DFT results

We ran r²SCAN+U on Cs2U2O5F2 [C2/m] and found that its avg. Bader vol. (Cs) is 35.5 Å^3, its avg. Bader vol. (U) is 16.4 Å^3, its avg. Bader vol. (O) is 17.4 Å^3 and its avg. Bader vol. (F) is 17.0 Å^3.